Calculated properties

| formula | space group | system | theory | remark | result |
|---|---|---|---|---|---|
| Ag3Sn | Pmmn | D0a structure, axes b < c < a, in shear on (010) along [100], other stresses relaxed | DFT (r2SCAN) | this method missed its lab check | ideal shear strength (first peak of the true stress) 2.66 GPa; ratio of the ideal strength to the shear modulus 0.083 |
| Co | P63/mmc | in shear on (0001) along [1-100], other stresses relaxed | DFT (r2SCAN) | the same calculation in PBEsol missed its lab check; this functional wrongly puts hcp cobalt above fcc, which may make its peak early | ideal shear strength (first peak of the true stress) 3.77 GPa |
| AlN | P63mc | ordered alloy with B on 1 of 2 Al sites, wurtzite structure, neutral AlBN2 cell of symmetry Cm, B fills whole (0001) planes, in shear on (10-10) along [-12-10], other stresses relaxed | DFT (r2SCAN) | not checked against measurements; the cell distorts with no load, and only one orientation of that was followed; B has broken a bond, so the cell is no longer wurtzite; earlier instabilities weren't tested | ideal shear strength (first peak of the true stress) 7.61 GPa; engineering shear strain at the peak stress 14 %; change in the ideal shear strength from the pure host's -61.8 % |
| hexagonal V₂AlC | P6₃/mmc, #194 | MAX phase, relaxed shear along [11̄00] on (0001) | DFT (r2SCAN) | this method missed its lab check | ideal shear strength (first peak of the true stress) 14.5 GPa; ratio of the ideal strength to the shear modulus 0.091 |
| InP | F4̄3m, #216 | ordered substitutional alloy with C occupying 1/8 of the P sites, charge-neutral In₈P₇C cell with F4̄3m symmetry, sheared on the (111) plane in the [112̄] direction, remaining stresses relaxed to zero | DFT-PBEsol | not checked against measurements; earlier instabilities weren't tested | ideal shear strength (first peak of the true stress) 3.66 GPa; engineering shear strain at the peak stress 31.5 %; change in the ideal shear strength from the pure host's -7.9 % |
| cubic GaP | F4̄3m, #216 | pure shear stress on the (111) plane in the [112̄] direction | HSE06 on r2SCAN geometries | the same calculation in r2SCAN missed its lab check; another distortion may set in much earlier | ideal shear strength (estimated at r2SCAN's peak strain) 9.18 GPa |
| hexagonal AuSn | P6₃/mmc, #194 | NiAs-type crystal, [11̄00] shear loading on (0001), cell otherwise free to relax | DFT (r2SCAN) | this method missed its lab check | ideal shear strength (first peak of the true stress) 2.69 GPa; ratio of the ideal strength to the shear modulus 0.098 |
| Hf | P63/mmc | in shear on (0001) along [1-100], other stresses relaxed | DFT (r2SCAN) | this method missed its lab check | ideal shear strength (first peak of the true stress) 6.56 GPa; ratio of the ideal strength to the shear modulus 0.105 |
| Ge | Fd3̄m, #227 | ordered substitutional alloy with Se occupying 1/16 of the Ge sites, charge-neutral Ge₁₅Se cell with F4̄3m symmetry, sheared on the (111) plane in the [112̄] direction, remaining stresses relaxed to zero | DFT (r2SCAN) | not checked against measurements; earlier instabilities weren't tested; the crystal gives way abruptly | ideal shear strength (first peak of the true stress) 4.69 GPa; engineering shear strain at the peak stress 35.9 % |
| cubic LiF | Fm3̄m, #225 | pure shear stress on the (111) plane in the [112̄] direction | DFT (r2SCAN) | this method missed its lab check; in r2SCAN an instability sets in before the peak | ideal shear strength (first peak of the true stress) 12.6 GPa; ratio of the ideal strength to the shear modulus 0.238 |
| hexagonal Ti₂AlN | P6₃/mmc, #194 | MAX phase, relaxed shear along [21̄1̄0] on (0001) | RPBE | the same calculation in r2SCAN missed its lab check | ideal shear strength (first peak of the true stress) 12.6 GPa |
| orthorhombic HfO₂ | Pca2₁, #29 | polar orthorhombic structure with a > c > b, (110) plane sheared in the [001] direction, all other stresses relaxed to zero | RPBE | the same calculation in r2SCAN missed its lab check; the functionals may not fail in the same way; the crystal gives way abruptly | ideal shear strength (first peak of the true stress) 2.59 GPa |